Compound & Case & Method & Remark & Energy of the transition state relative to the gas-phase reactant [eV] \\
\hline
reaction TiCpCl3* → TiCl3* + (Cp)* on Al-terminated γ-TiAl(110) precovered with 19.0 Ti per nm² & supercell area of 1.37 nm² & rev-vdW-DF2 & this method missed its lab check on clean surfaces' barriers; the barrier may be far too high, as the path may not begin at the reactant's lowest pose; the surface itself rearranges; the layer rearranges into a lower form than its reference; the path may rise further; only an estimate, as no saddle converged & -5.22 \\
the reaction CH3CH2I* → C2H5* + I* on Mo(110) precovered with 1.7 C6H6 per nm² & 1.75 nm² cell & r2SCAN+rVV10//rev-vdW-DF2 & the same calculation in rev-vdW-DF2 missed its lab check on clean surfaces' barriers; any barrier to entering the layer is left out; further bonds break past the saddle; the top lies below the separated reactants or products & -1.43 \\